compound, system, method, remark, Ru-C distance in the transition state (breaking bond) [Å], magnitude of the transition state's imaginary frequency (rigid slab) [cm-1], net Bader charge on the adsorbate in the transition state [e], zero-point correction to the forward barrier [eV]
reaction Ru(EtCp)(dmpd)* → Ru(dmpd)* + (EtCp)* on Ru(0001) precovered with 7.5 CO per nm², "1.59 nm² cell, dmpd: 2,4-dimethylpentadienyl", rev-vdW-DF2, a lower path may have been missed; the saddle is mainly another motion than the bond's breaking, 2.17, 45, 0.43, -0.03